DFT results

rev-vdW-DF2 predicts that SiHCl2 adsorbed on Si-terminated IrSi(011) (axes b < a < c) precovered with 4.4 PF3 per nm² (1.57 nm² cell) has a d_min(Si–Ir), adsorbate Si to surface Ir of 2.30 Å, a shortest Si(adsorbate)–Si(surface) bond length of 2.58 Å, a d_min(H–Si), adsorbate H to surface Si of 1.75 Å, a d_min(Cl–Si), adsorbate Cl to surface Si of 2.46 Å, a largest Cl-Si bond length inside the adsorbate of 2.19 Å and a d(Si–H) in the adsorbate of 1.65 Å.